DFT results

## surface site with coordination number 5 on α-AlF3(01-12), reaction Al(acac)* + 2 F* → Al vacancy + AlF2(acac)(g) at a top Al atom (originally bonded to 5 F), 1.92 nm² cell
ωB97M-V//r²SCAN+rVV10 results
remark: not checked against measurements
energy cost of releasing the etch product from the surface into the gas phase: 5.57 eV

## m-HfO2(-111) fluorinated to 18.3 F per nm², reaction Hf(NMe2)* + 3 F* → Hf vacancy + HfF3(NMe2)(g) at a top Hf atom (originally bonded to already come out onto the surface, 6.3 Å from its site, and has 6 F), in a rebuilt form of the surface, 1.31 nm² cell
r²SCAN+rVV10 results
remark: not checked against measurements; the surface has many rebuilt forms, and lower ones may exist; the surface is metastable, as it has a lower form
energy cost of releasing the etch product from the surface into the gas phase: 3.00 eV

## bare (0001) face of alpha-phase Al2O3, reaction AlCl3(py)2* + 3 H* (on O) → Al vacancy holding 3 H + AlCl3(py)2(g) (py = pyridine) at a top Al atom (originally bonded to 3 O), 1.37 nm² cell
RPBE//r²SCAN+rVV10 results
remark: not checked against measurements; a state may be metastable; crowded by its periodic images
energy cost of releasing the etch product from the surface into the gas phase: 0.35 eV

## fluorinated wurtzite ZnO(10-10), with 11.9 F per nm², reaction Zn(OH)2* → Zn vacancy + Zn(OH)2(g) at a top Zn atom (originally bonded to 4 F and 1 O), 1.34 nm² cell
r²SCAN+rVV10 results
remark: not checked against measurements; the surface is metastable, as it has a lower form
energy cost of releasing the etch product from the surface into the gas phase: 3.27 eV

## fluorinated β-Ga2O3 (010) surface with an F coverage of 11.6 nm⁻², reaction Ga(acnac)2* + F* → Ga vacancy + GaF(acnac)2(g) (acnac = 4-iminopent-2-en-2-olate) at a top Ga atom (originally bonded to 3 F and 2 O), 1.37 nm² cell
rev-vdW-DF2//r²SCAN+rVV10 results
remark: not checked against measurements; a state may be metastable; the surface is metastable, as it has a lower form
energy cost of releasing the etch product from the surface into the gas phase: 4.39 eV

## ZrF4 (β polymorph), (100) surface, reaction Zr(NH2)3* + F* → Zr vacancy + ZrF(NH2)3(g) at a top Zr atom (originally bonded to 6 F), 1.54 nm² cell
HSE06-D3(BJ)//r²SCAN+rVV10 results
remark: not checked against measurements; a state may be metastable
energy cost of releasing the etch product from the surface into the gas phase: 4.19 eV

## fluorinated bixbyite In2O3(111) with 3.4 F/nm², reaction In(Me2amd)2* + F* → In vacancy + InF(Me2amd)2(g) (Me2amd = N,N'-dimethylacetamidinate) at a top In atom (originally bonded to 3 O and 3 F), 1.78 nm² cell
HSE06-D3(BJ)//r²SCAN+rVV10 results
remark: not checked against measurements; a state may be metastable
energy cost of releasing the etch product from the surface into the gas phase: 4.99 eV

## (100) surface of HfF4, reaction Hf(OCH3)* + 3 F* → Hf vacancy + HfF3(OCH3)(g) at a top Hf atom (originally bonded to 6 F), 1.52 nm² cell
RPBE//r²SCAN+rVV10 results
remark: not checked against measurements
energy cost of releasing the etch product from the surface into the gas phase: 1.07 eV

## ZrF4 (β polymorph), (100) surface, reaction Zr(HCOO)2* + 2 F* → Zr vacancy + ZrF2(HCOO)2(g) at a top Zr atom (originally bonded to 6 F), 1.54 nm² cell
rev-vdW-DF2//r²SCAN+rVV10 results
remark: not checked against measurements
energy cost of releasing the etch product from the surface into the gas phase: 3.37 eV

## (100) surface of LiF, reaction Li(NMe2)* → Li vacancy + Li(NMe2)(g) at a top Li atom (originally bonded to 5 F), 1.18 nm² cell
ωB97M-V//r²SCAN+rVV10 results
remark: not checked against measurements
energy cost of releasing the etch product from the surface into the gas phase: 2.86 eV

## NiCl2(10-14), reaction Ni(py)* + 2 Cl* → Ni vacancy + NiCl2(py)(g) (py = pyridine) at a top Ni atom (originally bonded to 5 Cl), 1.44 nm² cell
rev-vdW-DF2//r²SCAN+rVV10 results
remark: not checked against measurements
energy cost of releasing the etch product from the surface into the gas phase: 2.86 eV